Task: estimate the HSE06 on r2SCAN+rVV10 geometries result for wurtzite Al0.75Sc0.25N with La on 8.33% of the cation sites ((0001) film at +3% biaxial strain, one quasi-random Al32Sc12La4N48 cell, lowest unconstrained path found for polarization reversal in 48 formula units).
Answer: calculated energy band gap (at the transition state) 3.50 eV

Task: estimate the r2SCAN+rVV10 result for the 180° domain wall parallel to (10-10) in Al0.926Zn0.037Hf0.037N (wurtzite, P6_3mc) (IDB* zigzag wall, one random alloy configuration, 216-site supercell).
Answer: mean bond length dav of Al away from the domain wall 1.893 Å, mean bond length dav of Zn away from the domain wall 2.022 Å, mean bond length dav of Hf away from the domain wall 2.028 Å, average bond length of Al at the domain wall 1.888 Å, average bond length of Zn at the domain wall 2.032 Å and average bond length of Hf at the domain wall 2.026 Å

Q: What does ωB97X-D3(BJ) give for the activated complex through which RhF6 and AlCl3 exchange ligands in the gas phase to form RhClF5 and AlCl2F (quartet path, step 2 of 2)?
A: The d(Al–F) for the bond formed by the reaction is 1.72 Å and the Mayer bond order of the Al–F bond formed in the reaction is 0.80.

Task: estimate the ωB97M-V//ωB97X-D3(BJ) result for the gas-phase dissociation CoCp(CO)(N2)⁺ → Co(CO)(N2) + Cp⁺ (remark: not checked against measurements; the double hybrid and the other functionals disagree).
Answer: D(0 K) 4.76 eV

Q: What does HSE06 give for a vacancy of N next to interstitial H in wurtzite GaN (P63mc) (charge +1, spin 1/2, about Cs symmetry, nucleus: N with 4 Ga at 1.92 to 1.95 Å, 1.92 Å from the atom with the most spin, mean of 4 alike) (remark: this charge is never the stable one)?
A: The ¹⁴N HFC principal value Aii (lowest in magnitude) is 16.7 MHz, the ¹⁴N principal hyperfine coupling constant (middle by magnitude) is 16.9 MHz, the largest-magnitude principal component of the nitrogen-14 hyperfine interaction is 24.7 MHz and the core-polarization contribution to the ¹⁴N isotropic hyperfine coupling constant is -2.30 MHz.

Task: estimate the scalar-relativistic CCSD(T) result for an isolated neutral Cu–Os atom pair (lowest-lying state found, measured from the free-atom dissociation limit) (remark: not checked against measurements; lacks spin-orbit coupling, which matters here; less sure, as one determinant describes the pair poorly).
Answer: pair potential V(r) at r = 1.6 Å 8.527 eV

Task: estimate the r2SCAN+rVV10 result for initially bare InP(110), after adsorbing 2.0 HBr per nm² (1.47 nm² cell).
Answer: number of severed backbonds in the slab cell 0.0

Q: What does RPBE//rev-vdW-DF2 give for the (211) surface of NbAl3 (I4/mmm) (outer planes as cut: Al/Al/Al/Nb at depths of 0.0/0.4/0.8/1.3 Å, axes: 3.8 × 3.8 × 8.6 Å) (remark: not checked against measurements)?
A: The surface energy (at mid-range chemical potentials) is 1.65 J/m².

Task: estimate the r2SCAN ΔSCF result for a nearest-neighbor W_In–O_i pair in IGZO (P2/m) (Ga and Zn ordered in rows, charge +1, on the In site with 6 O at 2.17 to 2.23 Å, atom: In with 5 O at 2.08 to 2.28 Å, 2.1 Å from the defect) (remark: such values missed their lab check, which had only other elements).
Answer: In 3d BE shift referenced to the same crystallographic site in the pristine host 0.66 eV, In 3d binding energy minus its site-averaged value in the defect-free lattice 0.69 eV, initial-state contribution to the In 3d core-level shift relative to the same site in the perfect crystal 0.77 eV and final-state contribution to the In 3d core-level shift relative to the same site in the perfect crystal -0.11 eV

Q: What does rev-vdW-DF2 give for atomic S on the Si-terminated C54-TiSi2(111) surface (axes a < b < c, 1.5 S atoms/nm², most stable site) (remark: the clean surface is partly reconstructed)?
A: The height of S relative to the top atomic plane of the clean surface is 1.18 Å, the shortest d(S–Si) is 2.17 Å, the shortest d(S–Ti) is 2.50 Å and the net charge on sulfur (Bader partitioning) is -1.16 e.

Task: estimate the RPBE//rev-vdW-DF2 result for the decomposition of surface-bound CH3I to surface-bound CH3 and iodine adatom on Ni(111) (remark: not checked against measurements).
Answer: ΔrE for separately adsorbed species -1.15 eV

Task: estimate the LAK + Landauer transport result for the Ir/TaN/Ir via interface, fcc Ir(111) on both sides, with 4 atomic planes of rock-salt TaN(001) (films in order from the bottom, supercell of 15/10/15 surface cells, strained ≤ 1.5% to match, close-packed rows of each film at 4° then 4° to those of the film below, lower and upper leads as twin variants) (remark: the same calculation in r2SCAN missed its lab check on sharp joins of pure metals; an idealized interface).
Answer: areal resistance 7.57 fΩ m², mean electron reflection probability 93.4 % and conductance per area from the Landauer formula 0.1233 ×10¹⁵ S/m²